Simulation summary

| compound | case | method | remark | band position (harmonic approximation) [cm⁻¹] | anharmonic wavenumber ν̃_anh (Morse approximation) [cm⁻¹] | harmonic frequency ω of the deuterated analog (D for H) [cm⁻¹] |
|---|---|---|---|---|---|---|
| SiO2(101) (α-cristobalite, 4.9 single silanols/nm²) | band of the C-H stretch of CH2 bonded to C and N (the lower in wavenumber of 2 such; one mode per cell) at the reacting site before the step O-Hf(NEtMe)(OH)2* + H2O → O-Hf(OH)3* + HNEtMe (earlier: Hf(NEtMe)4 binds at O-H and loses NEtMe as HNEtMe, then H2O replaces the grafted group's NEtMe with OH, releasing HNEtMe (twice)), in-plane cell area of 1.6 nm² | r2SCAN+rVV10 | such values missed their lab check in r2SCAN+rVV10 | 2953 | 2822 | 2154 |